DFT results

PBE0 predicts that the (C(O) + Li(Ga)) complex in beta-Ga2O3 (space group C2/m) has an association energy ((C(O)–Li(Ga))^+2 from C(O)^+4 + Li(Ga)^-2, positive if bound) of 4.55 eV.

HSE06 gives the (Zn(Ga) + Va(In)) complex in InGaZnO4 (space group P2/m) (alloy with ordered site occupancy) (remark: Zn_Ga–v_In(0) can rearrange into a lower defect; the host may rearrange around Zn_Ga–v_In(0); Zn_Ga–v_In can rearrange into a lower defect; the host may rearrange around v_In(0)) an association energy (neutral pair from neutral constituents, positive if bound) of 0.70 eV.

PBE0 predicts that the (Ga(Hf) + Ga(Hf)) complex in ordered Hf0.5Zr0.5O2 (space group Pc) (alloy with ordered site occupancy) (remark: the host may rearrange around Ga_Hf–Ga_Hf(0)) has an association energy ((Ga(Hf)–Ga(Hf))^0 from Ga(Hf)^0 + Ga(Hf)^0, positive if bound) of 1.63 eV.

HSE06 gives the (B(Si) + Zn(Si)) complex in Si an association energy (E_F at the VBM, positive if bound) of 0.48 eV, an association energy (E_F at midgap, positive if bound) of -0.01 eV, an association energy (E_F at the CBM, positive if bound) of -0.77 eV and an association energy (neutral pair from neutral constituents, positive if bound) of 0.48 eV.

r2SCAN predicts that the complex formed by magnesium replacing silicon and vanadium replacing silicon in 4H-SiC (space group P63mc) has an association energy ((Mg(Si)–V(Si))^+1 from Mg(Si)^0 + V(Si)^+1, positive if bound) of 0.49 eV, an association energy ((Mg(Si)–V(Si))^0 from Mg(Si)^-1 + V(Si)^+1, positive if bound) of 0.86 eV, an association energy ((Mg(Si)–V(Si))^-1 from Mg(Si)^-1 + V(Si)^0, positive if bound) of 1.41 eV and an association energy ((Mg(Si)–V(Si))^-2 from Mg(Si)^-2 + V(Si)^0, positive if bound) of 0.38 eV.

PBE0 predicts that the (S(O) + S(O)) complex in quartz (SiO2) (space group P3221) has an association energy ((S(O)–S(O))^+2 from S(O)^+1 + S(O)^+1, positive if bound) of 0.78 eV, an association energy ((S(O)–S(O))^+1 from S(O)^0 + S(O)^+1, positive if bound) of 0.75 eV and an association energy ((S(O)–S(O))^0 from S(O)^0 + S(O)^0, positive if bound) of 0.05 eV.

PBE0 predicts that the (F(O) + S(O)) complex in monoclinic HfO2 (remark: F_O–S_O(+7) is lower with its parts further apart; F_O–S_O(+7) may not be converged; the host may rearrange around S_O(+6); S_O(+6) may not be converged; a level of F_O–S_O may be missing) has an association energy ((F(O)–S(O))^+7 from F(O)^+1 + S(O)^+6, positive if bound) of -1.07 eV.

HSE06 predicts that the (C(Al) + Cl(O)) complex in alpha-Al2O3 (remark: C_Al–Cl_O can rearrange into a lower defect) has an association energy (E_F at midgap, positive if bound) of 0.83 eV and an association energy (neutral pair from neutral constituents, positive if bound) of 4.89 eV.

r2SCAN predicts that Cd on Ga's site next to Cd on Ga's site in wurtzite GaN (space group P63mc) has an association energy ((Cd(Ga)–Cd(Ga))^+1 from Cd(Ga)^0 + Cd(Ga)^+1, positive if bound) of 0.20 eV, an association energy ((Cd(Ga)–Cd(Ga))^0 from Cd(Ga)^0 + Cd(Ga)^0, positive if bound) of 0.21 eV, an association energy ((Cd(Ga)–Cd(Ga))^-1 from Cd(Ga)^-1 + Cd(Ga)^0, positive if bound) of 0.19 eV and an association energy ((Cd(Ga)–Cd(Ga))^-2 from Cd(Ga)^-1 + Cd(Ga)^-1, positive if bound) of -0.55 eV.

HSE06 gives the (C(N) + Va(B)) complex in h-BN (space group P63/mmc) (remark: C_N–v_B(+2) can rearrange into a lower defect; C_N–v_B can rearrange into a lower defect; v_B can rearrange into a lower defect) an association energy ((C(N)–Va(B))^+2 from C(N)^+1 + Va(B)^0 + h⁺, positive if bound) of 7.50 eV.

HSE06 gives the (F(O) + O(i)) complex in hexagonal La2O3 (remark: F_O–O_i(-1) has rearranged away from the named sites) an association energy (E_F at midgap, positive if bound) of 1.17 eV.

r2SCAN predicts that the (Y(Ca) + Y(Ca)) complex in fluorite CaF2 has an association energy ((Y(Ca)–Y(Ca))^+2 from Y(Ca)^+1 + Y(Ca)^+1, positive if bound) of -0.51 eV.